{"formula": "pyrite-type SnO2", "sg": "#205", "case": "Co_Sn, 1 in 8", "xc": "r²SCAN", "lattice constant a [Å]": 5.069, "mean distance from the doped site to its 6 nearest neighbours [Å]": 2.009, "change in volume per atom [%]": -1.882}
{"formula": "tetragonal Sr2Pd3AgBi4", "sg": "#115", "case": "neutral Pd_Bi (site 3 of 3), 30-atom cell, from the pure elements", "xc": "r²SCAN+D3(BJ)-ATM+SOC", "remark": "doubtful: it includes the strain energy of another functional's geometry", "formation energy [eV]": 1.47}
{"formula": "W2Cu5Pt7Ni2", "sg": "I-42m", "xc": "r²SCAN", "remark": "doubtful: it includes the strain energy of another functional's geometry", "formation energy [eV per atom]": -0.07}
{"formula": "tetragonal Cr5Al (101)", "sg": "#123", "case": "5.5 Å film", "xc": "r²SCAN", "remark": "doubtful", "work function [eV]": 3.76}
{"formula": "HfZrTaTe6", "sg": "Cm", "xc": "LDA", "remark": "doubtful: it includes the strain energy of another functional's geometry", "formation energy [eV per atom]": -0.64}
{"formula": "monoclinic Li2MgRuO4", "sg": "#10", "case": "neutral V_Ru, 32-atom cell, from the pure elements", "xc": "MACE-MPA-0 (machine-learned potential)", "formation energy [eV]": 2.93}
{"formula": "monoclinic Ag5F3Br2 (100)", "sg": "#12", "case": "10.3 Å film", "xc": "HSEsol+SOC", "calculated smallest direct gap [eV]": 1.406}
{"formula": "Ti3Pt2Si3", "sg": "Cmcm", "xc": "PBEsol", "density of states within about 0.4 eV of the Fermi level [states/eV per atom]": 0.593}
{"formula": "trigonal RbMgCrF6", "sg": "#149", "xc": "PBEsol", "largest spin moment on one atom [μB]": 2.507}
{"formula": "monoclinic HCuOF", "sg": "#14", "case": "neutral V_F, 32-atom cell", "xc": "LDA", "remark": "doubtful: the run may have ended in a false, metastable or unconverged electronic or spin state", "net spin moment of the cell [μB]": 0.000, "largest spin moment on one atom [μB]": 0.000}
{"formula": "CrCoGe", "sg": "P63/mmc", "case": "As substituting for Ge, 1 in 12", "xc": "HSE06", "remark": "doubtful: it includes the strain energy of another functional's geometry", "substitution energy [eV]": -0.38}
{"formula": "trigonal ZrSiC2", "sg": "#156", "case": "In_Zr, 1 in 9", "xc": "WC", "remark": "doubtful: it includes the strain energy of another functional's geometry", "substitution energy [eV]": 2.87}
{"formula": "hexagonal Ti2Cl3Br3", "sg": "#189", "case": "neutral V_Ti, 24-atom cell", "xc": "r²SCAN+D3(BJ)", "mean outward shift of the defect site's first shell of neighbours [Å]": 0.015, "largest shift of a host atom [Å]": 0.408}
{"formula": "SrAg3Ga9", "sg": "P-1", "case": "neutral Ga vacancy (5-fold site), 26-atom cell, from the pure elements", "xc": "PBEsol+D3(BJ)", "remark": "doubtful: it includes the strain energy of another functional's geometry", "formation energy [eV]": 0.85}
{"formula": "tetragonal NbMoCr2C2", "sg": "#99", "case": "neutral H_i, 24-atom cell, from the pure elements", "xc": "PBEsol", "formation energy [eV]": 0.00}
{"formula": "Rh8Pt", "case": "(110)-cut slab, about 11 Å thick ({100} on the underlying cubic axes), with Au for the outermost Rh", "xc": "LDA (VWN)", "density of states within about 0.2 eV of the Fermi level [states/eV per atom]": 1.190}